Task: estimate the DFT (r2SCAN) result for triclinic intermetallic Lu7NbSn16 (P-1, no. 2).
Answer: magnetic moment 0.00 μ_B/atom

Task: estimate the r2SCANh result for triclinic barium copper aluminum selenide Ba7CuAl17Se32 (P1, no. 1).
Answer: magnetic moment 0.00 μ_B/atom

Task: estimate the DFT (r2SCAN) result for orthorhombic intermetallic Lu3Y3Ni2 (Pmc2_1, no. 26).
Answer: magnetic moment 0.15 μ_B/atom

Task: estimate the DFT (r2SCAN) result for alpha-BBO (BaB2O4).
Answer: magnetic moment 0.00 μ_B/atom

Q: What does DFT (r2SCAN) give for orthorhombic tantalum gallium silicide Ta5GaSi3 (Pnma, no. 62)?
A: The magnetic moment is 0.00 μ_B/atom.

Q: What does r2SCAN+U give for V6O11 (P-1)?
A: The magnetic moment is 0.47 μ_B/atom.

Q: What does r2SCAN+rVV10 give for GaAlS2 (C2/c)?
A: The magnetic moment is 0.00 μ_B/atom.

Task: estimate the r2SCAN+rVV10 result for trigonal La2SbF3 (P-3m1, no. 164).
Answer: magnetic moment 0.00 μ_B/atom

Q: What does DFT (r2SCAN) give for tetragonal cobalt zinc nitride Co2Zn2N (P4/mmm, no. 123)?
A: The magnetic moment is 0.00 μ_B/atom.

Task: estimate the DFT (r2SCAN) result for rhombohedral cesium copper phosphide Cs3Cu3P2 (R-3m, no. 166).
Answer: magnetic moment 0.00 μ_B/atom

Q: What does DFT (PBEsol) give for orthorhombic intermetallic BaY3Pt4 (Pmmn, no. 59)?
A: The magnetic moment is 0.00 μ_B/atom.

Task: estimate the DFT (r2SCAN) result for rhombohedral lead oxide PbO2 (R-3m, no. 166).
Answer: magnetic moment 0.00 μ_B/atom